DFT results

1. gas-phase reaction TaCl3(NH2)2 → TaCl3(NH2) + NH2: CCSD(T)//PBE0-D3(BJ) (remark: not checked against measurements) bond dissociation enthalpy at 298 K 359.1 kJ/mol
2. the gas-phase reaction PbCl4 → PbCl3 + Cl: r2SCAN-D4//PBE0-D3(BJ) bond dissociation enthalpy at 298 K 238.6 kJ/mol
3. the gas-phase reaction RhBr2 → RhBr + Br: r2SCAN-D4//PBE0-D3(BJ) (remark: not checked against measurements; spin-orbit coupling is treated only roughly; the program warned about an electronic state) bond dissociation enthalpy at 298 K 283.8 kJ/mol
4. the gas-phase reaction GeCl3(NEt2) → GeCl3 + NEt2: ωB97M(2)//PBE0-D3(BJ) (remark: not checked against measurements) bond dissociation enthalpy at 298 K 310.5 kJ/mol
5. gas-phase reaction ZrCl3(NH2) → ZrCl3 + NH2: CCSD(T)//PBE0-D3(BJ) (remark: not checked against measurements) bond dissociation enthalpy at 298 K 412.9 kJ/mol
6. gas-phase reaction Zn(acac)2 → Zn(acac) + acac, acac: acetylacetonato: PBE0-D3(BJ) (remark: not checked against measurements) bond dissociation enthalpy at 298 K 405.3 kJ/mol, reaction entropy at 298 K and 1 bar 217 J/(mol K)
7. gas-phase reaction ZrCl3(OAc) → ZrCl3 + OAc: ωB97M(2)//PBE0-D3(BJ) (remark: not checked against measurements) bond dissociation enthalpy at 298 K 518.3 kJ/mol
8. gas-phase reaction Zr(OMe)4(NMe3) → Zr(OMe)4 + NMe3: ωB97M(2)//PBE0-D3(BJ) (remark: not checked against measurements) bond dissociation enthalpy at 298 K 72.2 kJ/mol
9. gas-phase reaction HfEt → Hf + Et: r2SCAN-D4//PBE0-D3(BJ) (remark: not checked against measurements; spin-orbit coupling is treated only roughly) bond dissociation enthalpy at 298 K 217.9 kJ/mol
10. gas-phase reaction CoCl2(CO) → CoCl2 + CO: PBE0-D3(BJ) (remark: this method missed its lab check; a ground state's spin is unsure) bond dissociation enthalpy at 298 K 45.2 kJ/mol, reaction entropy at 298 K and 1 bar 113 J/(mol K)
11. gas-phase reaction Si(NHiPr)(NMe2)3 → Si(NMe2)3 + NHiPr: PBE0-D3(BJ) (remark: not checked against measurements) bond dissociation enthalpy at 298 K 421.9 kJ/mol, reaction entropy at 298 K and 1 bar 224 J/(mol K)
12. gas-phase reaction AlHMe2 → AlHMe + Me: r2SCAN-D4//PBE0-D3(BJ) (remark: not checked against measurements) bond dissociation enthalpy at 298 K 319.4 kJ/mol